Simulation summary

When the dissociative (e,2e) reaction of gas-phase ScCl2I leading to neutral ScCl2 and the I⁺ ion is calculated with PBE0-D3(BJ)//ωB97X-D3(BJ) (remark: not checked against measurements; includes a large, rough spin-orbit shift), the thermochemical onset at 0 K is 14.13 eV.
When the electron-impact fragmentation of RuOI gas into the cation RuI⁺ and the atomic anion O⁻ is calculated with r2SCAN-D4//ωB97X-D3(BJ) (remark: not checked against measurements; a ground state's spin is unsure), the thermochemical onset at 0 K is 11.38 eV.
When the gas-phase dissociative ionization e⁻ + ZnMe(NSi2H6) → ZnMe + NSi2H6⁺ (rearranged) + 2 e⁻ is calculated with PBE0-D3(BJ)//ωB97X-D3(BJ) (remark: not checked against measurements), the thermochemical onset at 0 K is 9.79 eV.
When the gas-phase dissociative ionization e⁻ + WOCl4(NHMe2) → WCl4(NHMe2)⁺ + O + 2 e⁻ is calculated with B2GP-PLYP-D3(BJ)//ωB97X-D3(BJ) (remark: not checked against measurements), the thermochemical onset at 0 K is 13.38 eV.
We ran CCSD(T)//ωB97X-D3(BJ) on the gas-phase dissociative electron attachment e⁻ + InMe3(PH3) → InMe2(PH3) + CH3⁻ (remark: not checked against measurements) and found that its thermochemical onset at 0 K is 2.73 eV.
We ran B2GP-PLYP-D3(BJ)//ωB97X-D3(BJ) on the gas-phase dissociative ionization e⁻ + Ir(thd)(CO) → Ir(thd)⁺ + CO + 2 e⁻ (thd: 2,2,6,6-tetramethyl-3,5-heptanedionato) (remark: not checked against measurements) and found that its thermochemical onset at 0 K is 10.03 eV.
When the gas-phase ion-pair formation e⁻ + CF3CH=CHCF3 → CF3CHCH⁻ + CF3⁺ + e⁻ (parent molecule: (E)-1,1,1,4,4,4-hexafluoro-2-butene) is calculated with r2SCAN-D4//ωB97X-D3(BJ) (remark: not checked against measurements), the thermochemical onset at 0 K is 12.00 eV.
We ran CCSD(T)//ωB97X-D3(BJ) on the AlCl + Br⁻ channel of DEA to gaseous AlClBr (remark: not checked against measurements) and found that its thermochemical onset at 0 K is -0.99 eV.
We ran B2GP-PLYP-D3(BJ)//ωB97X-D3(BJ) on F-atom loss on electron ionization of gaseous SeF6 (products: SeF5⁺ + F + 2 e⁻) (remark: not checked against measurements) and found that its thermochemical onset at 0 K is 14.44 eV.
When the WO2⁻ + Cl dissociation channel of electron attachment to an isolated WO2Cl molecule is calculated with ωB97M-V//ωB97X-D3(BJ) (remark: not checked against measurements), the thermochemical onset at 0 K is 2.67 eV.
We ran B2GP-PLYP-D3(BJ)//ωB97X-D3(BJ) on the gas-phase dissociative ionization e⁻ + Mo(O)MeCl → MoOCl + CH3⁺ + 2 e⁻ (remark: not checked against measurements) and found that its thermochemical onset at 0 K is 12.57 eV.
When F-atom loss on electron ionization of gaseous AlHF (products: AlH⁺ + F + 2 e⁻) is calculated with B2GP-PLYP-D3(BJ)//ωB97X-D3(BJ) (remark: not checked against measurements), the thermochemical onset at 0 K is 13.41 eV.
We ran r2SCAN-D4//ωB97X-D3(BJ) on the gas-phase dissociative ionization e⁻ + ZrMeF3 → ZrF3⁺ + CH3 + 2 e⁻ (remark: not checked against measurements) and found that its thermochemical onset at 0 K is 10.82 eV.
When the gas-phase ion-pair formation e⁻ + Ge(O)Me2 → GeMe2⁺ + O⁻ + e⁻ is calculated with CCSD(T)//ωB97X-D3(BJ) (remark: not checked against measurements), the thermochemical onset at 0 K is 11.43 eV.
When the dissociative (e,2e) reaction of gas-phase SiHClBrI leading to neutral SiHClBr and the I⁺ ion is calculated with CCSD(T)//ωB97X-D3(BJ) (remark: not checked against measurements), the thermochemical onset at 0 K is 13.32 eV.
We ran B2GP-PLYP-D3(BJ)//ωB97X-D3(BJ) on the gas-phase ion-pair formation e⁻ + Sr(C5Me5)2 → Sr(C5Me5)⁺ + C5Me5⁻ + e⁻ (remark: not checked against measurements) and found that its thermochemical onset at 0 K is 6.90 eV.
When the gas-phase dissociative ionization e⁻ + Cu(OMe)2 → Cu(OMe) + OCH3⁺ (rearranged) + 2 e⁻ is calculated with PBE0-D3(BJ)//ωB97X-D3(BJ) (remark: not checked against measurements; the double hybrid and the other functionals disagree), the thermochemical onset at 0 K is 9.97 eV.
When the gas-phase dissociative electron attachment e⁻ + Zr(NMe2)(OH)2 → Zr(OH)2⁻ + NMe2 is calculated with CCSD(T)//ωB97X-D3(BJ) (remark: not checked against measurements), the thermochemical onset at 0 K is 3.44 eV.
When the gas-phase dissociative ionization e⁻ + InCl2(OSiMe3) → InCl(OSiMe3) + Cl⁺ + 2 e⁻ is calculated with PBE0-D3(BJ)//ωB97X-D3(BJ) (remark: not checked against measurements), the thermochemical onset at 0 K is 16.66 eV.
We ran r2SCAN-D4//ωB97X-D3(BJ) on the gas-phase dissociative ionization e⁻ + ZnCl(dmae) → Zn(dmae)⁺ + Cl + 2 e⁻ (dmae: 2-dimethylaminoethoxo) (remark: not checked against measurements) and found that its thermochemical onset at 0 K is 11.35 eV.
When the gas-phase dissociative ionization e⁻ + TiMe → Ti + CH3⁺ + 2 e⁻ is calculated with r2SCAN-D4//ωB97X-D3(BJ) (remark: not checked against measurements; a ground state's spin is unsure), the thermochemical onset at 0 K is 12.93 eV.
We ran B2GP-PLYP-D3(BJ)//ωB97X-D3(BJ) on RhF⁻ formation through loss of neutral OH in DEA to gaseous RhF(OH) (remark: not checked against measurements; a ground state's spin is unsure) and found that its thermochemical onset at 0 K is 2.13 eV.
We ran B2GP-PLYP-D3(BJ)//ωB97X-D3(BJ) on the electron-impact fragmentation of TiF(NH2) gas into the cation Ti(NH2)⁺ and the atomic anion F⁻ (remark: not checked against measurements) and found that its thermochemical onset at 0 K is 9.38 eV.
We ran PBE0-D3(BJ)//ωB97X-D3(BJ) on the gas-phase dissociative ionization e⁻ + SrCp → Sr + Cp⁺ + 2 e⁻ (remark: not checked against measurements) and found that its thermochemical onset at 0 K is 11.30 eV.
We ran CCSD(T)//ωB97X-D3(BJ) on CH2I⁻ formation through loss of neutral CH3 in DEA to gaseous C2H5I (parent molecule: iodoethane) (remark: not checked against measurements) and found that its thermochemical onset at 0 K is 2.65 eV.
When the electron-impact fragmentation of POCl2 gas into the cation POCl⁺ and the atomic anion Cl⁻ is calculated with r2SCAN-D4//ωB97X-D3(BJ) (remark: not checked against measurements), the thermochemical onset at 0 K is 9.17 eV.
When the dissociative (e,2e) reaction of gas-phase HOCl leading to neutral ClO and the H⁺ ion is calculated with B2GP-PLYP-D3(BJ)//ωB97X-D3(BJ) (remark: not checked against measurements), the thermochemical onset at 0 K is 17.53 eV.
When the gas-phase dissociative ionization e⁻ + AlH3(NHMe2) → AlH2(NHMe2)⁺ + H + 2 e⁻ is calculated with ωB97M-V//ωB97X-D3(BJ) (remark: not checked against measurements), the thermochemical onset at 0 K is 9.00 eV.
When the gas-phase ion-pair formation e⁻ + BMe2(OSiMe3) → BMe2⁺ + OSiMe3⁻ + e⁻ is calculated with ωB97M-V//ωB97X-D3(BJ) (remark: not checked against measurements), the thermochemical onset at 0 K is 9.44 eV.
When the gas-phase dissociative electron attachment e⁻ + CrOCl3 → CrCl3 + O⁻ is calculated with PBE0-D3(BJ)//ωB97X-D3(BJ) (remark: not checked against measurements), the thermochemical onset at 0 K is 2.29 eV.
When the gas-phase dissociative electron attachment e⁻ + BH(OiPr) → BH⁻ + OiPr is calculated with CCSD(T)//ωB97X-D3(BJ) (remark: not checked against measurements), the thermochemical onset at 0 K is 4.98 eV.
We ran B2GP-PLYP-D3(BJ)//ωB97X-D3(BJ) on the electron-induced heterolytic dissociation GaF2(NH2) → GaF2⁻ + NH2⁺ in the gas phase (remark: not checked against measurements) and found that its thermochemical onset at 0 K is 11.96 eV.